Calculated properties

r2SCAN gives Ba2N5PW (R3m) a total magnetic moment per atom of 0.0 μ_B/atom. r2SCAN+rVV10 gives Au2HfS3 (P21/m) a calculated E_gap of 0.0 eV. r2SCAN predicts that Co6SiTa6 (R-3m) has a ΔE_f of -0.1 eV/atom. r2SCAN predicts that AlMn2Nb2 (C2/m) has a total magnetic moment per atom of 0.0 μ_B/atom. r2SCAN predicts that Sc2GaB2 (P4/mbm) has a total magnetic moment per atom of 0.0 μ_B/atom. the RPA on a reaction (on r2SCAN's orbitals) gives HgS3Te (P2_1/c) (reaction: uptake_O2) a RPA energy release (−ΔE) for the O2 uptake reaction of 3.59 eV per molecule. r2SCAN gives a C2Ca(10-14) slab (R-3m) a workfunction of 2.4 eV. r2SCAN+rVV10 gives O5Sc2Sn (C2/c) a total magnetic moment per atom of 0.0 μ_B/atom. r2SCAN+U gives LiMgO6SbTi (R3) an average volume per atom of 11 Å^3/atom. HSE06 gives RaBa4CaIn4NOF25 (Pm) a calculated E_gap of 2.8 eV. r2SCAN+rVV10 gives AgInSe2 (Pna21) a shear modulus of 12 GPa and a Young's modulus of elasticity of 34 GPa. r2SCAN+U predicts that La7O21OsTi4 (P-3c1) has an average volume per atom of 13 Å^3/atom. r2SCAN gives InMgN3Si (Pna2_1) a ΔE_f of -0.9 eV/atom. r2SCAN+U gives CrDyO6Te (P-31c) a K_0 of 166 GPa. r2SCAN+rVV10 predicts that NiSnTe3 (Cm) has a ΔE_f of -0.2 eV/atom. r2SCAN+U predicts that Cu2Ni2O5 (P3m1) has a total magnetic moment per atom of 0.2 μ_B/atom. r2SCAN+rVV10 predicts that In5S4Sc (P2/m) has a ΔE_f of -0.9 eV/atom. r2SCAN+U+rVV10 gives YCoTiI7 (P-1) a D_calc of 4.94 g/cm3 and an energy relative to the most stable decomposition products of 44 meV per atom. r2SCAN gives Sr2Sc2Se5 (Cmc21) a total magnetic moment per atom of 0.0 μ_B/atom. r2SCAN gives CuGaTi6 (Pmna) an average volume per atom of 16 Å^3/atom. r2SCAN+rVV10 predicts that a GaSbSn(11-23) slab (P6_3/mmc) has a surface energy σ of 0.8 J/m^2. r2SCAN gives ErO5SbZr (P-1) (remark: 4f levels left out) a calculated E_gap of 3.3 eV. r2SCAN predicts that Mg6As (P21/m) has a ΔE_f of -0.2 eV/atom. r2SCAN gives Cu2GeO5 (Pm) (remark: the magnetic order is undecided) a site magnetic moment (max.) of 0.67 μB, a magnetisation μ_0M of 0.05 T and an energy of the lowest non-ferromagnetic order relative to the ferromagnetic state of -47 meV per magnetic atom.